DFT results

Compound & Space group & System & Method & Remark & Result \\
\hline
CdAg$_{2}$SiSe$_{4}$ & I$\bar{4}$2m, no. 121 & - & HSE06 + SOC & - & a-axis Seebeck coefficient α$_{a}$ (undoped, T = 900 K) -512 uV/K; intrinsic Seebeck coefficient along the c axis at 900 K -684 uV/K \\
EuLiPS$_{4}$ & I4$_{1}$/acd, no. 142 & - & r2SCAN and HSE06 & - & frequency of the strongest IR mode 435 cm^-1; intensity of the strongest IR band 587 km/mol; total intensity of the IR-active modes 2024 km/mol; wavenumber of the highest-lying longitudinal polar phonon 587 cm^-1 \\
monoclinic AlGaO$_{3}$ & C2/m, no. 12 & - & DFT (r2SCAN) & - & mean linear thermal expansivity at 200 K 3.0 ppm/K; mean linear thermal expansivity at 300 K 4.6 ppm/K; mean linear thermal expansivity at 400 K 5.6 ppm/K; mean linear thermal expansivity at 500 K 6.1 ppm/K; mean linear thermal expansivity at 700 K 6.7 ppm/K; mean linear thermal expansivity at 1000 K 7.0 ppm/K \\
K3Na2LiTeO6 & Cc & electrons & HSE06 + SOC & - & maximum S²σ/τ at 300 K 2.8 ×10¹⁰ W/(m K² s); maximum S²σ/τ at 600 K 7.7 ×10¹⁰ W/(m K² s); maximum S²σ/τ at 900 K 14 ×10¹⁰ W/(m K² s) \\
As$_{2}$TeSe$_{2}$ & R3m, no. 160 & p-type transport & HSE06 + SOC & - & thermoelectric power at 600 K and a carrier density of 1e+18 cm⁻³ 647 uV/K; thermoelectric power at 600 K and a carrier density of 1e+19 cm⁻³ 457 uV/K; thermoelectric power at 600 K and a carrier density of 1e+20 cm⁻³ 265 uV/K; thermoelectric power at 600 K and a carrier density of 1e+21 cm⁻³ 102 uV/K \\
Cu$_{3}$AsSe$_{2}$S$_{2}$ & C2, no. 5 & for T = 300 K & DFT (r2SCAN) & - & cubic anharmonic force as a percentage of the harmonic force at classical thermal displacements 25; percent of heat-carrying phonon scattering due to four-phonon processes 11; tunnelling contribution as a percentage of thermal conductivity 3 \\
Sc2GeO5 & C2/c & - & DFT (r2SCAN) & without LO-TO splitting & highest-frequency Γ mode without LO–TO splitting 848 cm^-1 \\
SbBO$_{4}$ & I4$_{1}$/amd, no. 141 & for T = 600 K & DFT (r2SCAN) & - & frequency below which phonons contribute 50% of κ$_{L}$ in 100 nm grains 128 cm^-1; frequency below which phonons contribute 90% of κ$_{L}$ in 100 nm grains 401 cm^-1 \\